DFT results

formula & space group & case & functional & volume [Å³/atom] \\
\hline
NbRu5Al4 & P4/mmm & at 6 GPa & MS-B86bl & 13.5 \\